First-principles data

Crystal & Space group & System & Functional & Remark & Result \\
\hline
Nb & Im-3m & substitutional Pt solute on the Nb site at a coherent (112) twin boundary, translated along the interface relative to the ideal geometry & RPBE on r²SCAN geometries & not checked against measurements & segregation energy (on the site nearest the fault plane, negative if bound) 0.043 eV \\
GaAs & F-43m & N on As's site at the extrinsic stacking fault on (111), charge 0 & HSE06 on r²SCAN geometries (VASP) & not checked against measurements & segregation energy (on the site nearest the fault plane, negative if bound) 0.015 eV; segregation energy (on the site near the fault that is lowest in r2SCAN, but not in this method, negative if bound) 0.009 eV \\
BP & F-43m & substitutional C solute on the P site at a coherent (111) twin boundary, rotational twin, charge state -1 & r²SCAN (VASP) & not checked against measurements; uncertain by about 0.005 eV from the potential step across the fault & segregation energy (on the site nearest the fault plane, negative if bound, from the side of the polar fault on which the guest's energy is lower) 0.080 eV; segregation energy (on the lowest site near the fault, negative if bound, from the side of the polar fault on which the guest's energy is lower) 0.007 eV \\
As in place of one Ti atom 4.2 Å below the Si-terminated C49-TiSi2(021) surface & - & axes a < c < b & RPBE on rescaled rev-vdW-DF2 geometries & the same calculation in rev-vdW-DF2 missed its lab check on pure metals; the real surface would probably be partly covered by its own adatoms; reference state: metastable, as a structure with a displaced host atom lies lower & segregation energy (from the like site 4.5 Å deep, negative if this site is favored) 0.20 eV \\